DFT results

compound	symmetry	functional	remark	result
Bi₁₆Sc₁₅InO₄₈	R3	r2SCANh	-	calculated band gap with spin-orbit coupling 3.89 eV; density 7.36 g/cm³; energy above competing phases 32 meV/atom
ordered Mg₀.₁₂₅Zn₀.₈₇₅TeO₄	C2	r2SCANh	-	calculated band gap with spin-orbit coupling 2.71 eV; density 6.32 g/cm³; energy above competing phases 4 meV/atom
Tl₇AgTi₈W₈O₄₀F₈	Cm	r2SCANh	-	calculated band gap with spin-orbit coupling 3.83 eV; density 6.43 g/cm³; energy above competing phases 28 meV/atom
SrMg4Hg3Si8P16	I-4	r2SCANh	-	calculated band gap with spin-orbit coupling 2.10 eV; density 3.65 g/cm³; energy above competing phases 59 meV/atom
Pb₇Ti₁₂SnO₃₂	Cm	HSE06+D3	-	calculated band gap with spin-orbit coupling 2.57 eV; density 6.32 g/cm³; energy above competing phases 51 meV/atom
ErY7Ta24N48	Cm	r2SCANh	4f levels left out	calculated band gap with spin-orbit coupling 1.37 eV
ordered CsCuTe₀.₀₆₂₅Se₀.₉₃₇₅	Fmm2	HSEsol	-	calculated band gap with spin-orbit coupling 2.49 eV; density 4.33 g/cm³; energy above competing phases 28 meV/atom
Y₃₆Mo₅SeO₇₂	P-1	hybrid DFT (HSE06)	-	calculated band gap with spin-orbit coupling 3.62 eV